Ni2Cu3 in Immm, (001) surface, 12.4 Å film by optB88-vdW (remark: doubtful: the run may have ended in a false, metastable or unconverged electronic or spin state) => workfunction 5.1 eV
body-centered cubic K, (111) surface, 12.0 Å film by r2SCAN meta-GGA => workfunction 2.1 eV [lab value: K (Im-3m): work function 2.2 eV (photoelectric)]
FeNiSi2 in P2_1, no. 4, (001) surface, 8.9 Å film by DFT (PBE) (remark: doubtful) => workfunction 4.6 eV
LaRu2P2 in I4/mmm, no. 139, (101) surface, 3.8 Å film by r2SCAN+rVV10 => workfunction 4.5 eV